According to DFT (r2SCAN), N_O near the SiO₂/Al₀.₂₅Ga₀.₇₅N heterointerface on the polar faces (2.2 Å into the amorphous SiO2 from interface 1, the metal face, (0001), of Al0.25Ga0.75N against SiO2, at a site bonded to 2 Si) (remark: one site in one model; shallow levels aren't counted; includes a wider rearrangement of the stack) has a q(E_F = E_VBM), Al₀.₂₅Ga₀.₇₅N of 2 e and a stable defect charge state at E_F = E_C of Al₀.₂₅Ga₀.₇₅N of -1 e.
According to hybrid DFT (HSE06), a •N≡Ga2Al dangling bond with an added F, near the interface of Si₃N₄ on polar-face Al₀.₂₅Ga₀.₇₅N (1.1 Å into the Al0.25Ga0.75N from interface 2, the N face, (000-1), of Al0.25Ga0.75N against Si3N4) (remark: one site in one model; shallow levels aren't counted; a lower structure may be missing; the passivant doesn't stay bonded at the defect; the defect moves or rebonds away from this site; the carrier is trapped on other atoms nearby) has a q(E_F = E_VBM), Al₀.₂₅Ga₀.₇₅N of 4 e and a stable defect charge state at E_F = E_C of Al₀.₂₅Ga₀.₇₅N of -2 e.
At the TASK level, an O vacancy with 2 N in place of 2 O beside it near the interface of Al2O3 on Al0.25Ga0.75N(0001) (0.8 Å into the amorphous Al2O3 from interface 1, the Ga face, (0001), of Al0.25Ga0.75N against Al2O3) (remark: one site in one model; shallow levels aren't counted) shows a q(E_F = E_VBM), Al₀.₂₅Ga₀.₇₅N of 1 e and a stable defect charge state at E_F = E_C of Al₀.₂₅Ga₀.₇₅N of -2 e.